DFT results

Crystal; System; Theory; Remark; Result
a Si dangling bond (backed by two Ge and one Si) near the interface of HfO2/SiO2 on Si0.75Ge0.25(001) strained to Si; 0.6 Å into the Si0.75Ge0.25 from interface 4, the lower (001) face of Si0.75Ge0.25 against SiO2, total charge 0, reaction: Si-H + H′2 → Si-H′ + HH′; r2SCAN+rVV10 + transition-state theory with a kT/h prefactor; "one path at one site in one model; the same calculation in HSE06 missed its lab check"; "log10 of the forward rate constant (s⁻¹) from the ZPE-corrected barrier at 125 °C -19.7; log10 of the forward rate constant (s⁻¹) from the ZPE-corrected barrier at 400 °C -6.2; log10(k_rev/s⁻¹) with zero-point energy correction at 125 °C -19.7; log10(k_rev/s⁻¹) with zero-point energy correction at 400 °C -6.2"
Ge_2Si≡Ge• near SiO₂ on relaxed Si₀.₂₅Ge₀.₇₅(001); 0.5 Å into the Si0.25Ge0.75 from interface 2, total charge 0, reaction: Ge• + H2O → Ge-OH + H; HSE06 + transition-state theory with a kT/h prefactor; "one path at one site in one model; the released atom ends up bonded, not free; not checked against measurements"; "log10 of the forward rate constant (s⁻¹) from the ZPE-corrected barrier at 125 °C -3.5; log10 of the forward rate constant (s⁻¹) from the ZPE-corrected barrier at 400 °C 3.4; log10(k_rev/s⁻¹) with zero-point energy correction at 125 °C 4.0; log10(k_rev/s⁻¹) with zero-point energy correction at 400 °C 7.9"
regular Al-Sn bond near the interface of amorphous Al2O3 on SnO(001); 0.7 Å into the SnO from interface 1, total charge 0, reaction: Al-Sn + H2 → Al-H + H-Sn; RPBE + transition-state theory with a kT/h prefactor; "one path at one site in one model; the reactants have a lower arrangement; not checked against measurements"; "log10 of the forward rate constant (s⁻¹) from the ZPE-corrected barrier at 125 °C -22.0; log10 of the forward rate constant (s⁻¹) from the ZPE-corrected barrier at 400 °C -7.5"
a regular In-O bond near the interface of amorphous Al2O3 on bixbyite In2O3(001); 0.6 Å into the bixbyite In2O3 from interface 2, total charge 0, reaction: In-O + H2 → In-H + H-O; HSE06 + transition-state theory with a kT/h prefactor; "one path at one site in one model; not checked against measurements"; "log10 of the forward rate constant (s⁻¹) from the ZPE-corrected barrier at 125 °C -3.3; log10 of the forward rate constant (s⁻¹) from the ZPE-corrected barrier at 400 °C 3.6"